## Ba3SrCd2S6 in Cm
r2SCAN results
mean distance between the cadmium site and the 6 closest atoms: 2.926 Å

## Ti$_5$TaN$_6$ in P$\bar{3}$m1
HSE06 results
formation energy from the elements: -1.69 eV atom⁻¹

## Mn$_2$B in I4/mcm
HSE06 results
N(E) within ~0.4 eV of E$_F$: 0.534 states/eV per atom

## Ca$_3$NbSn$_2$O$_9$ in P$\bar{3}$m1
MACE-MPA-0 (machine-learned potential) results
formation energy from the elements: -2.42 eV atom⁻¹

## Ba$_2$Zn$_2$Sb$_2$O in P6$_3$/mmc, cell parameters taken from Sr$_2$Zn$_2$Sb$_2$O
r2SCAN results
average distance from each atom to its closest neighbor: 2.479 Å
average Ba-site bond length (first coordination sphere): 3.119 Å

## Li$_2$NiO$_2$ in R$\bar{3}$m
r2SCAN results
formation energy from the elements: -1.57 eV atom⁻¹

## CsGeSe$_3$ in P$\bar{1}$, cell parameters taken from CsSnSe$_3$
DSH results
computed band gap: 2.53 eV

## LaThN2I in P21/m, at 2 GPa
HISS+SOC results
computed E$_g$^dir: 3.440 eV

## Sr$_6$Pb$_2$SO in Fm$\bar{3}$m
r2SCAN results
formation energy from the elements: -1.48 eV atom⁻¹

## Cu2ZnSiS4 in Pc, -1.2% biaxial strain in the (100) plane
PBEsol results
strain energy: 2.221 meV per atom
average in-plane normal stress (+ tensile, − compressive): -1.705 GPa

## Cs$_4$Pt$_2$S$_2$TeSe in Cm
PET-OMat-S+D3(BJ) (machine-learned potential) results
formation energy from the elements: -0.91 eV atom⁻¹

## CaIn$_2$P$_2$ in R$\bar{3}$m
PBEsol results
lowest zone-center optical phonon frequency (negative if imaginary): 63.61 1/cm

## Sn$_3$GeSi$_6$ in R3m, [0001]–[11$\bar{2}$0] shear strain: +2.25%
PET-MAD-S 1.6+D3(BJ) (machine-learned potential) results
remark: without LO-TO splitting
highest optical phonon frequency at Γ: 469 1/cm

## AlBNP in P3m1, -3% uniaxial strain along [1-100], other dimensions held
mTASK results
computed E$_g$^dir: 2.171 eV

## Ru4NiPt3P4 in P-43m
HSE06 results
remark: doubtful
N(E) within ~0.4 eV of E$_F$: 0.363 states/eV per atom

## InGa$_2$AlSb$_2$As$_2$ in Cm, -3% [001] uniaxial strain
HSE06 results
distance from aluminum to the furthest atom in its first coordination sphere: 2.653 Å
⟨ε$_⊥$⟩: 0.769 %

## MgV$_2$Ga$_4$ in I4/mmm
PET-OMAD-S (machine-learned potential) results
remark: without LO-TO splitting
highest optical phonon frequency at Γ: 290 1/cm

## Ca$_6$Pb$_2$NF in Fm$\bar{3}$m
SevenNet-0 (machine-learned potential) results
formation energy from the elements: -1.19 eV atom⁻¹

## CsAuO$_2$ in Cmcm
PBEsol results
atomic volume: 24.2 Å³ per atom

## Mg$_3$ZnO$_4$ in P4/mmm, -4.5% [100] uniaxial strain
TM results
computed band gap: 2.62 eV

## Mo$_2$NiAl$_3$ in R$\bar{3}$m
PBEsol results
bulk modulus K: 189 GPa

## t-ZrO$_2$, [100]–[001] shear strain: +1.5%
r2SCAN results
lowest zone-center optical phonon frequency (negative if imaginary): 104.0 1/cm
orientation-averaged phonon thermal conductivity at 300 K: 5.484 W/(m K)
phonon thermal conductivity perpendicular to the c-axis at 300 K: 6.135 W/(m K)
c-axis κ$_{lat}$ at 300 K: 4.183 W/(m K)
isotopically pure lattice thermal conductivity κ$_{pure}$ at 300 K, averaged over x, y and z: 5.503 W/(m K)
experiment: unstrained ZrO2 (tetragonal, P42/nmc): thermal conductivity 2.5 W/(m K) (ceramic, 293 K, Y2O3-stabilised (Y-TZP)), thermal conductivity 3 W/(m K) (ceramic, yttria-stabilised (Y-TZP))

## CdHgSTe in R3m, -1.2% equibiaxial strain in (10$\bar{1}$0)
HSE06 results
atomic volume: 29.9 Å³ per atom

## Ag2TiCrS4 in P2/m
r2SCAN results
remark: doubtful
N(E) within ~0.2 eV of E$_F$: 0.249 states/eV per atom
spin polarization near the Fermi level: -89.71 %
maximum atom-resolved spin moment: 2.735 μ_B

## Mg$_2$SSe in R$\bar{3}$m
PBEsol results
computed E$_g$^dir: 2.696 eV

## CsRbGeBr$_4$ in I4mm, +2% equibiaxial strain in (110)
r2SCAN results
atomic volume: 38.9 Å³ per atom

## α-SnS in Pnma, -3.6% biaxial strain in the (010) plane
MACE-MPA-0 (machine-learned potential) results
strain energy: 7.577 meV per atom
average in-plane normal stress (+ tensile, − compressive): -1.447 GPa

## AgCd$_2$Ga in R3m
r²SCAN+SOC results
atomic volume: 19.4 Å³ per atom

## Zn$_7$Se$_2$Te$_5$ in R3m
N12 results
formation energy from the elements: -0.45 eV atom⁻¹

## Y$_3$Pt$_2$CuAl$_3$ in P$\bar{6}$2m
r2SCAN results
crystal density: 7.612 g/cc
average distance from each atom to its closest neighbor: 2.747 Å
cell parameter a: 7.187 Å
lattice parameter c: 3.909 Å
mean distance between the platinum site and the 9 closest atoms: 2.881 Å

## NaPrSe$_2$ in R$\bar{3}$m
GAM results
atomic volume: 30.0 Å³ per atom

## L12 VPt$_3$, -3% [001] uniaxial strain
WC results
magnetic moment per atom: 0.32 μ_B/atom
experiment: unstrained VPt3 (Cu3Au type, Pm-3m): saturation moment per atom 0.0253 μB (atomically ordered)